Task: estimate the r2SCAN+rVV10 result for the etch step (*O)2SiF2 + CF2(g) → (*O)SiF2-CF2-*O (CF2 inserting into the Si-O back bond; once the site has reacted with 1 HF) on amorphous SiO2 with 4.1 OH per nm² (at a site with one Si that starts bonded to F at 1.57, F at 1.58, O at 1.59 and O at 1.61 Å, whose 1.61 Å bond breaks, 1.45 nm² cell) (remark: one patch of a glass that a learned potential made; one site of one small amorphous model; the surface is metastable, as it has a lower form).
Answer: product Si-C bond length (new bond) 1.91 angstrom and product O-C bond length (new bond) 1.36 angstrom

Q: What does ωB97M-V//ωB97X-D3(BJ) give for gaseous Mo(O)Me (name: methyloxomolybdenum)?
A: The ΔE_relax (cation, neutral geometry → cation geometry) is -0.19 eV.

Q: What does HISS give for a vacant O site with 2 additional H near the a-SiO2/a-InGaZnO4 interface (model #2) (1.2 Å into the amorphous InGaZnO4 from interface 1) (remark: one site in one model; the defect moves or rebonds away from this site; a nearby site is lower; a lower structure may be missing; the passivant doesn't stay bonded at the defect; includes a wider rearrangement of the stack; not checked against measurements)?
A: The −ΔE for the capture of 2 free H atoms, with q = +2 before and after capture is 4.15 eV.

Task: estimate the harmonic transition-state theory on optB88-vdW//rev-vdW-DF2 result for C2H4* → 2 CH2* on Al/Co-terminated CoAl(110) (remark: the same calculation in rev-vdW-DF2 missed its lab check on barriers; the program warned about an electronic state).
Answer: base-10 logarithm of the forward reaction rate constant in s⁻¹ at 200 °C 0.4, base-10 logarithm of the forward reaction rate constant in s⁻¹ at 300 °C 2.7, base-10 logarithm of the forward reaction rate constant in s⁻¹ at 400 °C 4.3, log10 kb (s⁻¹ per site, unit coverages) at 300 °C 6.3 and log10 of the reactive sticking coefficient at 300 °C -3.6

Q: What does HSE06 give for Cl_O in a-InGaZnO4 (cooling rate 3 K/ps) (Fermi level at the conduction band minimum, against ½Cl2 and ½O2) (remark: a learned potential made the glass; not checked against measurements; some of its traps are shallow in r2SCAN, and may ionise in a larger cell)?
A: The standard deviation of the site-dependent formation energy for the charge state q = -1 is 0.66 eV.

Q: What does TASK give for an ordinary near-interface As–As bond in Al2O3/In0.5Ga0.5As(001) (As-terminated substrate) (1.2 Å into the In0.5Ga0.5As from interface 2, the lower As-terminated (001) face of In0.5Ga0.5As against Al2O3, at a site bonded to 1 Al + 1 As + 1 Ga + 1 In) (remark: one site in one model; shallow levels aren't counted; a lower state of another sort isn't counted)?
A: The charge state stable throughout the band gap of In0.5Ga0.5As is 0.00 e.

Q: What does ωB97M-V/C-PCM//B3LYP-D4 give for the aqueous oxidation of the Si-Sb bond of SiH2(OH)-SbH2 (a cluster model of antimony-doped silicon) by H2O2 (3 further explicit waters, etchant at 1 mol/L, multistep oxidation) (remark: this method missed its lab check; the change with temperature is unreliable)?
A: The log10 of the reaction rate per bond in 1/s from the Eyring equation at 80 °C with 1 M etchant is -1.8.

Task: estimate the r2SCAN ΔSCF on r2SCAN+rVV10 geometries result for an Al atom (bonded to 3 C, and to Si of the surface) of intact adsorbed AlEt3 on p(2×2) asymmetric-dimer reconstruction of clean Si(100) (coverage 0.85 per nm²) (remark: its lab check passed, but had no case like this; its calibration, in a metal, may not carry over; at best metastable, as a reacted form is lower).
Answer: Al 2p3/2 BE (vs. E_vac of the adsorbate-free surface, one-point calibration to experiment) 76.60 eV

Q: What does r2SCAN give for migration of the Pd interstitial in diamond-cubic Ge (path: the lowest for long-range travel, charge 0) (remark: this method missed its lab check)?
A: The migration barrier at a hydrostatic volumetric strain of -1.5% is 0.075 eV, the migration barrier at a hydrostatic volumetric strain of +1.5% is 0.114 eV, the lowest migration barrier over all orientations under -2% biaxial strain in the (001) plane is 0.050 eV, the lowest migration barrier over all orientations under +2% biaxial strain in the (001) plane is 0.116 eV, the lowest migration barrier over all orientations with uniaxial stress along [110] giving -1% strain is 0.080 eV and the lowest migration barrier over all orientations with uniaxial stress along [110] giving +1% strain is 0.097 eV.

Q: What does ωB97M-V//ωB97X-D3(BJ) give for gaseous W(CO)3(NH3) (name: amminetricarbonyltungsten) (remark: not checked against measurements; far from the other functionals)?
A: The ionization energy (adiabatic) is 6.93 eV.

Q: What does r2SCAN on r2SCAN+rVV10 geometries give for an F atom (in F3Si; bonded to Si, and to Mo of the surface; one of 2 alike) of reacted SiF4 (split into F3Si (on Mo) and F (on Mo)) on bare Mo(110) surface (coverage 0.89 per nm²) (remark: other products may be lower)?
A: The ground-state Bader charge of F is -0.86 e, the final-state partial charge on F from Bader analysis, including the charge of the core hole is -0.10 e and the extra electrons in the adsorbate's Bader volumes with the core hole relative to the ground state (overestimate of charge transfer) is 0.53.

Task: estimate the r2SCAN result for polar orthorhombic (Pca21) Hf0.5Zr0.5O2 with uncompensated vacancies on 3.12% of the O sites ((001) film at 0% biaxial strain, one quasi-random Hf16Zr16O62 cell, single domain, axis 1 the long one and 3 along the polarization as counted from fluorite) (remark: not checked against measurements).
Answer: stiffness tensor element c11 370 GPa, stiffness tensor element c22 386 GPa, stiffness tensor element c33 360 GPa, stiffness tensor element c23 123 GPa, stiffness tensor element c13 108 GPa and stiffness tensor element c12 146 GPa

Q: What does r2SCAN+rVV10 give for the point defect P_S in CdI2-type HfS2?
A: The no. of unpaired electrons for defect charge +3 is 0.0, the no. of unpaired electrons for defect charge +1 is 0.0, the no. of unpaired electrons for defect charge 0 is 1 and the no. of unpaired electrons for defect charge -1 is 0.0.

Task: estimate the ωB97M-V//ωB97X-D3(BJ) result for the gas-phase dissociation ZnCl(NiPr2)⁻ → Zn(NiPr2) + Cl⁻ (remark: not checked against measurements).
Answer: 0 K dissociation energy 1.51 eV

Q: What does B2GP-PLYP-D3(BJ)//ωB97X-D3(BJ) give for the gas-phase dissociation ZrHF2 → ZrF2 + H (remark: not checked against measurements; a ground state's spin is unsure)?
A: The BDE at 0 K is 3.16 eV.

Task: estimate the ωB97M-V//r2SCAN+rVV10 result for the reaction Ni* + Cl* + CH3COOH(g) → Ni(CH3COO)* + HCl(g) at a top Ni atom (originally bonded to 5 Cl) on NiCl2(10-14) surface (1.44 nm² cell) (remark: not checked against measurements).
Answer: reaction energy of ligand uptake 0.22 eV

Task: estimate the ωB97M-V//ωB97X-D3(BJ) result for the gas-phase dissociation YEtCl2 → YEtCl + Cl (remark: not checked against measurements).
Answer: BDE at 0 K 5.60 eV

Q: What does CCSD(T)//ωB97X-D3(BJ) give for the gas-phase reaction CH3CH2SH + Si(NH2)4 → NH3 + Si(NH2)3(SCH2CH3) (second reactant: a molecular model of an amino group; surface modeled: silicon nitride) (remark: not checked against measurements; part of the path wasn't followed, so the barrier may be higher)?
A: The enthalpic barrier at 298 K from infinitely separated reactants along the singlet reaction path is 82.5 kJ mol⁻¹.

Q: What does r2SCAN + T-matrix and Boltzmann transport give for the point defect Sn_Al in cubic AlAs (charge +1, no free-carrier scattering, 1e20 defects/cm³) (remark: this method missed its lab check on dopants that give free carriers; the defect's scattering is probably a little low)?
A: The average rate of phonon scattering by defects at 0.5 THz is 0.026 ns⁻¹, the average rate of phonon scattering by defects at 1 THz is 0.61 ns⁻¹, the average rate of phonon scattering by defects at 1.5 THz is 6.5 ns⁻¹, the average rate of phonon scattering by defects at 2 THz is 81 ns⁻¹, the average rate of phonon scattering by defects at 3 THz is 54 ns⁻¹ and the average rate of phonon scattering by defects at 4 THz is 34 ns⁻¹.

Q: What does scalar-relativistic MP2 give for an isolated pair of neutral As and Se atoms (lowest electronic state found, head-on collision, by centre-of-mass energy) (remark: not checked against measurements)?
A: The distance of closest approach at 1 eV is 1.704 angstrom, the distance of closest approach at 3 eV is 1.644 angstrom, the distance of closest approach at 10 eV is 1.508 angstrom, the distance of closest approach at 30 eV is 1.313 angstrom, the distance of closest approach at 100 eV is 1.048 angstrom and the distance of closest approach at 300 eV is 0.815 angstrom.

Q: What does r2SCAN on r2SCAN+rVV10 geometries give for a C atom (bonded to 3 H and Al) of intact adsorbed AlMeCl2 on (0001)-oriented α-Al2O3 with its surface hydroxylated to 15.3 bridging OH per nm² (coverage 0.73 per nm²)?
A: The ground-state Bader charge of C is -0.71 e, the final-state partial charge on C from Bader analysis, including the charge of the core hole is -1.38 e and the extra electrons in the adsorbate's Bader volumes with the core hole relative to the ground state (overestimate of charge transfer) is 0.09.

Task: estimate the optB88-vdW//rev-vdW-DF2 result for the reaction Cu(hfac)2(g) + 4 [AlH(CH3)2]2(g) → CuAl2(s) + 2 Al(hfac)(CH3)2(g) + 4 Al(CH3)3(g) + 4 H2(g) (hfac: hexafluoroacetylacetonate) (remark: this method missed its lab check, putting depositions too far uphill).
Answer: reaction energy (electronic) -2.43 eV, ΔG at 200 °C with each gas at 1 bar -6.00 eV, ΔG at 300 °C with each gas at 1 bar -6.68 eV and ΔG at 400 °C with each gas at 1 bar -7.37 eV

Task: estimate the r2SCAN on HSE06 geometries result for Mg on Si's site in 4H-SiC (space group P63mc) (4H polytype, charge +1, spin 3/2, on the quasi-cubic site of Si, about C3v symmetry, nucleus: C with 3 Si at 1.86 Å and 1 Mg at 2.16 Å, with the most spin, mean of 4 alike) (remark: in a test radical the isotropic part was over 25% off the all-electron value).
Answer: isotropic ¹³C hyperfine coupling constant 20.8 MHz and dipolar ¹³C hyperfine coupling constant T (A∥ = a_iso + 2T) 13.3 MHz

Task: estimate the ωB97M-V//ωB97X-D3(BJ) result for gaseous In(NMe2)2⁻ (anion of: bis(dimethylamido)indium).
Answer: ground-state multiplicity 1

Task: estimate the r2SCAN + Kubo-Greenwood on PBEsol geometries result for randomly distributed substitutional Si on Ni sites in NiSi2 (space group Fm-3m, no. 225) (5.8 per 100 lattice sites, or 17% of the Ni sites, atoms at rest, averaged over directions) (remark: not checked against measurements; a cell changed shape, which a film might not allow).
Answer: ρ0 86.5 micro-ohm cm and ρ_res/c (c = defect concentration) 15 μΩ cm per % of sites

Q: What does r2SCAN-D4//ωB97X-D3(BJ) give for the loss of O⁻ from HNCO on gas-phase electron attachment to leave neutral HNC (parent molecule: isocyanic acid) (remark: not checked against measurements)?
A: The 0 K thermochemical limit for the reaction is 4.65 eV.

Q: What does r2SCAN with HSE06 band edges give for La on Nb's site in ferroelectric LiNbO3 (space group R3c) (in the growth that favours it most, with chemical potentials relative to the elements of -8.41 eV for La and -7.72 eV for Nb) (remark: not converged with the cell's size; an unsure finite-size correction; not checked against measurements)?
A: The formation energy in the +4 charge state with the Fermi level at the valence band maximum is -0.55 eV.

Q: What does ωB97M-V//ωB97X-D3(BJ) give for the unimolecular decomposition SnOCl2⁻ → O⁻ + SnCl2 in vacuum (remark: not checked against measurements)?
A: The 0 K dissociation energy is 3.79 eV.

Task: estimate the ωB97M-V//ωB97X-D3(BJ) result for the gas-phase dissociation ZrMeCl3⁻ → ZrMeCl2⁻ + Cl (remark: not checked against measurements; a ground state's spin is unsure).
Answer: 0 K dissociation energy 5.27 eV

Q: What does HSE06 (partly with r2SCAN force constants) + T-matrix and Boltzmann transport give for the Hf vacancy in monoclinic HfO2 (space group P21/c, no. 14) (charge -4, no free-carrier scattering, 1e20 defects/cm³, averaged over directions) (remark: the same calculation in r2SCAN missed its lab check on dopants that give free carriers; the defect's scattering is probably a little low; the change in the bonds probably reaches beyond the atoms calculated; the host's anharmonic force constants fit less well than usual; a lower structure may have been missed; this charge state may not be the stable one)?
A: The lattice thermal conductivity κL at room temperature for a boundary mean free path of 20 nm is 4.07 W/m-K, the lattice thermal conductivity κL at room temperature for a boundary mean free path of 100 nm is 5.58 W/m-K and the lattice thermal conductivity κL at room temperature for a boundary mean free path of 1000 nm is 7.44 W/m-K.

Task: estimate the scalar-relativistic r2SCAN result for an isolated system of one neutral beryllium atom and one neutral mercury atom (lowest electronic state found, spin-unrestricted).
Answer: net number of unpaired spins at a separation of 1 Å 2, net number of unpaired spins at a separation of 1.1 Å 2, net number of unpaired spins at a separation of 1.2 Å 2, net number of unpaired spins at a separation of 1.3 Å 2, net number of unpaired spins at a separation of 1.4 Å 2 and net number of unpaired spins at a separation of 1.5 Å 2

Q: What does HSE06 give for arsenic atom replacing selenium in a free-standing 1T-ZrSe2 monolayer (remark: depends on the cell's size; a lower bound, as the guest's own compounds aren't counted; not checked against measurements)?
A: The ΔHf(q = 0), Zr-rich, As referenced to its elemental solid is 0.19 eV and the ΔHf(q = 0), Se-rich, As referenced to its elemental solid is 2.54 eV.